Computed values

When a P dopant on a C site (site 2 of 4) in NbTa3Ti4C8 in C2/m, #12 (12.5% P) is calculated with AM05, the density of electronic states g(E) within roughly 0.4 eV on either side of the Fermi level is 0.360 states/eV per atom.